15R-zinc monosulfide, +1.2% strain applied along the [11-20] axis by GGA-PBEsol => strain energy 0.799 meV atom⁻¹, applied uniaxial stress (σ > 0 for tension) 1.107 GPa
CdHg3Te4 [Amm2, No. 38], strained +1.8% in shear between [001] and [100] by PET-MAD-S 1.6 (machine-learned potential) => strain energy 0.642 meV atom⁻¹, shearing stress 0.326 GPa
NaAl2S3I [Cm, No. 8], -1.5% (001) biaxial strain by r²SCAN+rVV10 => strain energy 2.693 meV atom⁻¹, average in-plane normal stress (+ tensile, − compressive) -1.132 GPa
La2Zn2AsSbO2 [P4mm, No. 99], +2.4% (001) biaxial strain, out-of-plane dimension fixed by GAM => strain energy 8.889 meV atom⁻¹, average in-plane normal stress (+ tensile, − compressive) 3.158 GPa
aluminum orthoniobate [Pnc2, No. 30], +2.4% axial strain along [100] at fixed cross-section by LDA => strain energy 6.705 meV atom⁻¹, applied uniaxial stress (σ > 0 for tension) 8.943 GPa
rock-salt CdS [Fm-3m], +3% uniaxial strain along [001] by GGA-PBEsol => strain energy 5.547 meV atom⁻¹, applied uniaxial stress (σ > 0 for tension) 2.840 GPa
ZrRu2Si [Fm-3m, No. 225], -3% strain applied along the [001] axis by GGA-PBEsol => strain energy 15.32 meV atom⁻¹, applied uniaxial stress (σ > 0 for tension) -11.42 GPa
Zn2HfO4 [C2/m, No. 12], +0.5% (010) biaxial strain by r²SCAN => strain energy 0.471 meV atom⁻¹, average in-plane normal stress (+ tensile, − compressive) 1.197 GPa
α-gallium mononitride, strained +4.5% in shear between [1-100] and [11-20] by r²SCAN-L => strain energy 6.904 meV atom⁻¹, shearing stress 4.899 GPa
KCuH2 [C2/m], +3% uniaxial strain along [001], other dimensions held by r²SCAN => strain energy 1.719 meV atom⁻¹, applied uniaxial stress (σ > 0 for tension) 1.143 GPa
Ga3AlAsSb3 [P3m1], -2% uniaxial strain along [11-20] by HSE06 => strain energy 3.281 meV atom⁻¹, applied uniaxial stress (σ > 0 for tension) -1.946 GPa
La2Rh4NiPdB2 [I4/mmm, No. 139], +3% axial strain along [001] at fixed cross-section by MACE-MPA-0 (machine-learned potential) => strain energy 8.918 meV atom⁻¹, applied uniaxial stress (σ > 0 for tension) 5.878 GPa
t-hafnium(IV) oxide, +4.5% strain applied along the [001] axis by GGA-PBEsol => strain energy 18.10 meV atom⁻¹, applied uniaxial stress (σ > 0 for tension) 11.37 GPa
Sn3GeSi6 [R3m, No. 160], strained +3.38% in shear between [0001] and [11-20] by GFN1-xTB (tight binding) => strain energy 2.105 meV atom⁻¹, shearing stress 0.804 GPa
Ag2Sc2S3Se [C2, No. 5], +1% (001) biaxial strain by r²SCAN => strain energy 0.684 meV atom⁻¹, average in-plane normal stress (+ tensile, − compressive) 0.445 GPa
Cu3VS3Se [R3m], +1.5% uniaxial strain along [11-20], other dimensions held by AM05+U => strain energy 0.899 meV atom⁻¹, applied uniaxial stress (σ > 0 for tension) 0.998 GPa
B3N2P [I-4m2], -2.4% uniaxial strain along [110] by r²SCAN => strain energy 7.446 meV atom⁻¹, applied uniaxial stress (σ > 0 for tension) -12.51 GPa
Si5C3Ge2 [I-4m2], -1.6% biaxial strain in the (001) plane by PET-OMAD-S (machine-learned potential) => strain energy 2.882 meV atom⁻¹, average in-plane normal stress (+ tensile, − compressive) -2.021 GPa
Na2SiSeO6 [R3, No. 146], +2.25% (11-20) biaxial strain by GGA-PBEsol => strain energy 6.424 meV atom⁻¹, average in-plane normal stress (+ tensile, − compressive) 4.113 GPa
HfZrSi2O8 [I-4], +2.4% biaxial strain in the (001) plane, other dimensions held by optPBE-vdW => strain energy 19.86 meV atom⁻¹, average in-plane normal stress (+ tensile, − compressive) 13.04 GPa
barium zinc oxide [Cmcm, No. 63], -1.5% (001) biaxial strain, out-of-plane dimension fixed by WC => strain energy 6.452 meV atom⁻¹, average in-plane normal stress (+ tensile, − compressive) -4.572 GPa
In2Ga2As3Sb [P3m1], +0.8% uniaxial strain along [1-100] by GFN1-xTB (tight binding) => strain energy 0.132 meV atom⁻¹, applied uniaxial stress (σ > 0 for tension) 0.308 GPa
Nb4VCrC2N4 [Cm, No. 8], -1.5% (100) biaxial strain by PET-OMAD-S (machine-learned potential) => strain energy 9.686 meV atom⁻¹, average in-plane normal stress (+ tensile, − compressive) -10.57 GPa
MgCd3Hg2S6 [P3m1, No. 156], +0.8% strain applied along the [11-20] axis by SevenNet-l3i5+D3(BJ) (machine-learned potential) => strain energy 0.184 meV atom⁻¹, applied uniaxial stress (σ > 0 for tension) 0.294 GPa
SnSi5 [I-4m2, No. 119], +3% strain applied along the [001] axis by GFN1-xTB (tight binding) => strain energy 5.173 meV atom⁻¹, applied uniaxial stress (σ > 0 for tension) 2.417 GPa
Cr4Ru [I4/m, No. 87], +2% (001) biaxial strain, out-of-plane dimension fixed by PET-OMAD-S (machine-learned potential) => strain energy 16.61 meV atom⁻¹, average in-plane normal stress (+ tensile, − compressive) 10.93 GPa
RbMgAgTe2 [I-4m2, No. 119], +1% axial strain along [001] at fixed cross-section by r²SCAN => strain energy 0.354 meV atom⁻¹, applied uniaxial stress (σ > 0 for tension) 0.345 GPa
InAlPAs [Pmm2], +1% biaxial strain in the (001) plane by r²SCAN => strain energy 1.564 meV atom⁻¹, average in-plane normal stress (+ tensile, − compressive) 1.037 GPa
caesium bismuth bromide [P-3m1, No. 164], +3% (0001) biaxial strain, out-of-plane dimension fixed by rev-vdW-DF2 => strain energy 6.077 meV atom⁻¹, average in-plane normal stress (+ tensile, − compressive) 0.738 GPa
La4Se3O4 [Amm2, No. 38], -2.4% (010) biaxial strain, out-of-plane dimension fixed by LDA => strain energy 15.42 meV atom⁻¹, average in-plane normal stress (+ tensile, − compressive) -5.387 GPa
Cd2HfO4 [C2/m, No. 12], +0.75% (001) biaxial strain by r²SCAN+rVV10 => strain energy 0.711 meV atom⁻¹, average in-plane normal stress (+ tensile, − compressive) 1.129 GPa
Nb3Au2 [I4/mmm, No. 139], +3% strain applied along the [100] axis by PET-OMat-S (machine-learned potential) => strain energy 5.737 meV atom⁻¹, applied uniaxial stress (σ > 0 for tension) 3.411 GPa